Simulation summary

With HSE06 hybrid DFT, we obtain for B2 C4 Sr1 in #38 a calculated Eg (direct) of 0.25 eV. With r2SCAN+U, we obtain for F6 Ni1 Pd1 Rb2 in #139 a formation energy per atom of -2.34 eV per atom. Calculations on Ba2NiTaO6 in Fm-3m with r2SCAN meta-GGA yield a volume of 12.9 A^3/atom. Calculations on F5 Fe3 O2 in #5 with r2SCAN+U yield a crystal density of 4.33 g/cm3 and a decomposition energy ΔEd (compound minus competing phases) of 22 meV per atom.